{"formula": "2H polytype of WSe2 (P63/mmc) with bromine replacing 6.25% of the selenium (2.0×10²¹ dopant atoms per cm³)", "case": "bulk layered crystal, periodic array of neutral dopants, at the undoped r2SCAN+rVV10 lattice, no spin-orbit coupling", "xc": "TASK on r2SCAN+rVV10 geometries", "remark": "not checked against measurements", "shift on doping of the fourth-lowest level into which the conduction band edge splits [eV]": 0.150, "spectral weight of the fourth-lowest split conduction-band-edge level [%]": 9}
{"formula": "2H-MoS2 (P63/mmc) with a substitutional Br_S density of 7.7×10²⁰ cm⁻³ (2.08% of the S sublattice)", "case": "bulk layered crystal, periodic array of neutral dopants, at the undoped r2SCAN+rVV10 lattice, site symmetry 3m, no spin-orbit coupling", "xc": "r2SCAN on r2SCAN+rVV10 geometries", "remark": "not checked against measurements; another form is close in energy, and other methods may prefer it; its carriers are neither clearly free nor bound", "shift on doping of the fourth-lowest level into which the conduction band edge splits (majority spin) [eV]": 0.011, "spectral weight of the fourth-lowest level into which the conduction band edge splits (majority spin) [%]": 20}